Calculated properties

(10-11) TaCo6Ge6 surface (P6/mmm, No. 191), film thickness 3.7 Å by DFT-HSE06 → calculated energy band gap 0.00 eV
Ti3Pd2PtIn3 (P-62m) by AM05 (remark: doubtful: it includes the strain energy of another functional's geometry) → ΔE_mix vs. P-62m TiPdIn and P-62m TiPtIn 31.36 meV per atom
NbTi2C3 (P-3m1, No. 164), neutral hydrogen interstitial defect, 24-atom supercell by OFR2 → DOS within ~0.4 eV of EF 0.270 states/eV per atom
CsRbHCl (R3m, No. 160) by DFT (LDA) (remark: doubtful: it includes the strain energy of another functional's geometry) → ΔEf -1.18 eV per atom
Nb3TeI7 (P3m1), sheet, 1 layer by r2SCAN+D3(BJ) (remark: doubtful) → conduction band minimum below the vacuum level 4.13 eV
LiNbO3-type ZnSnO3 (R3c, No. 161) by DFT-r2SCAN (remark: doubtful: it includes the strain energy of another functional's geometry) → ΔEf -1.75 eV per atom
TiCu2 (P63/mmc, No. 194), iron atom occupying a copper lattice site (site 1 of 2), 1 in every 24 substituted by DFT-r2SCAN → DOS within ~0.4 eV of EF 0.795 states/eV per atom, spin polarization near the Fermi level 14.38 %, net spin magnetization integrated over the cell 22.65 μ_B, maximum local spin moment 2.859 μ_B
Ca4Al6O13 (I-43m), Ti substituting for Al, 1 in 12 by LAK (remark: doubtful: it includes the strain energy of another functional's geometry) → substitutional energy 1.62 eV